Simulation summary

1. TlYW$_{2}$O$_{8}$ in C2/c, nitrogen-for-oxygen substitution ($\mathrm{N_{O}}$): the study of a defect (r2SCAN, against HSE06's band edges, with one trapped carrier's self-interaction removed) defect's formation energy in mid-gap, under the growth that favours it 1.69 eV
2. Ca$_{3}$MoO$_{6}$ in R$\bar{3}$, interstitial chlorine ($\mathrm{Cl_{i}}$): the study of a defect (r2SCAN, against HSE06's band edges) defect's formation energy in mid-gap, under the growth that favours it 3.62 eV, interstitial's formation energy in mid-gap, from its element 2.00 eV
3. danburite (CaSi$_{2}$B$_{2}$O$_{8}$), interstitial bromine ($\mathrm{Br_{i}}$): the study of a defect (r2SCAN, against HSE06's band edges) defect's formation energy in mid-gap, under the growth that favours it 4.90 eV, interstitial's formation energy in mid-gap, from its element 3.82 eV
4. MgHgSi$_{2}$P$_{4}$ in I$\bar{4}$, interstitial boron ($\mathrm{B_{i}}$): the study of a defect (r2SCAN, against HSE06's band edges) defect's formation energy in mid-gap, under the growth that favours it 3.86 eV, interstitial's formation energy in mid-gap, from its element 3.05 eV